Simulation summary

| crystal | space group | case | functional | remark | result |
|---|---|---|---|---|---|
| trigonal NiMnSe2 | P-3m1 | (10-12) surface plane, top layer Se, then NiMn | DFT (r2SCAN) | - | Mn magnetic moment (topmost sites, within atomic spheres) 4.25 μ_B; Ni magnetic moment (topmost sites, within atomic spheres) 1.15 μ_B |
| monoclinic MgNi4O5(O2)2 | P2/c | (010) surface plane, top layer 2 O, then 2 O and Mg | DFT (r2SCAN) | - | O magnetic moment (topmost sites, within atomic spheres) 0.35 μ_B; Ni magnetic moment (topmost sites, within atomic spheres) 1.56 μ_B |
| orthorhombic Sr3CaCu4O8 | Pmmm | (111) surface plane, top layer half a layer of SrO, then CuO, SrO, CuO and CaO | DFT (r2SCAN) | - | Cu magnetic moment (topmost sites, within atomic spheres) 0.09 μ_B |
| Ag6CoF12 | R-3 | (0001) surface, ending in 3 F over 3 F and 3 Ag | DFT (r2SCAN) | - | Ag magnetic moment (topmost sites, within atomic spheres) 0.29 μ_B |
| rhombohedral Ba4TiRu3O12 | R-3m | (01-12) surface plane, top layer BaO, then BaO2 | DFT (r2SCAN) | - | Ru magnetic moment (topmost sites, within atomic spheres) 0.75 μ_B |
| TbCrO4 | I41/amd | (110) surface, ending in 2 O over TbCr, pattern: 2 of 2 that end so | DFT (r2SCAN) | 4f moments left out | Cr magnetic moment (topmost sites, within atomic spheres) 0.39 μ_B |
| HfV2 | I4122 | (001) surface, ending in half a plane of V over Hf | DFT (r2SCAN) | - | V magnetic moment (topmost sites, within atomic spheres) 1.97 μ_B |
| β-AgCuPO4 | - | (001) surface plane, top layer Cu, then 2 O | DFT (r2SCAN) | - | Cu magnetic moment (topmost sites, within atomic spheres) 0.61 μ_B |
| kotoite-type manganese orthoborate | - | (011) surface plane, top layer O, then MnO | r2SCAN+U | - | Mn magnetic moment (topmost sites, within atomic spheres) 4.04 μ_B |
| rutile-type cobalt(II) fluoride | - | (110) surface plane, top layer F, then Co2F2 | r2SCAN+U | - | Co magnetic moment (topmost sites, within atomic spheres) 2.60 μ_B |
| hexagonal Mn3Ru3ZnP4 | P-6m2 | (11-20) surface plane, top layer P, then Ru | DFT (r2SCAN) | - | Mn magnetic moment (topmost sites, within atomic spheres) 3.41 μ_B |
| MnSe | P63mc | (11-20) surface, ending in MnSe over MnSe | DFT (r2SCAN) | - | Mn magnetic moment (topmost sites, within atomic spheres) 4.25 μ_B |
| NbCoAs | Pnma | (210) surface, ending in As over Nb | DFT (r2SCAN) | - | Co magnetic moment (topmost sites, within atomic spheres) 1.31 μ_B |
| monoclinic lithium cuprate | C2/m | (001) surface plane, top layer Li, then O | DFT (r2SCAN) | - | Cu magnetic moment (topmost sites, within atomic spheres) 0.62 μ_B |
| triclinic FeSnF4 | P-1 | (001) surface plane, top layer Sn, then 2 F | r2SCAN+U | - | Fe magnetic moment (topmost sites, within atomic spheres) 3.44 μ_B |
| rhombohedral LiRuF6 | R-3 | (10-14) surface plane, top layer F, then F | DFT (r2SCAN) | - | Ru magnetic moment (topmost sites, within atomic spheres) 1.57 μ_B |
| monoclinic V2P5O16 | P2/c | (011) surface plane, top layer O, then O (out of PO), O, P (out of PO) and PO | DFT (r2SCAN) | - | V magnetic moment (topmost sites, within atomic spheres) 1.23 μ_B |
| GdNiP | P63/mmc | (0001) surface, ending in half a plane of Gd over NiP, pattern: 2 of 2 that end so | DFT (r2SCAN) | - | Gd magnetic moment (topmost sites, within atomic spheres) 7.12 μ_B |
| monoclinic Mg4MnO5 | C2/m | (101) surface plane, top layer Mg4MnO5, then Mg4MnO5 | r2SCAN+U | - | Mn magnetic moment (topmost sites, within atomic spheres) 4.21 μ_B |
| monoclinic CoAl4B2O10 | P21/c | (100) surface plane, top layer half a layer of Co, then O | r2SCAN+U | - | Co magnetic moment (topmost sites, within atomic spheres) 2.42 μ_B |
| NaUO3 | Pnma | (001) surface, ending in 2 O over O | r2SCAN+U | - | U magnetic moment (topmost sites, within atomic spheres) 0.81 μ_B |
| monoclinic Y2ScCrS6 | P21/c | (111) surface plane, top layer S, then 3 S | DFT (r2SCAN) | - | Cr magnetic moment (topmost sites, within atomic spheres) 2.65 μ_B |
| tetragonal GdCoSi3 | I4mm | (100) surface plane, top layer GdCoSi3, then GdCoSi3 | DFT (r2SCAN) | - | Gd magnetic moment (topmost sites, within atomic spheres) 7.06 μ_B |
| NiC6N2H4Br2 | Pmc21 | (100) surface, ending in half a plane of Br over NiC6N2H4 | r2SCAN+rVV10 | - | Ni magnetic moment (topmost sites, within atomic spheres) 0.04 μ_B |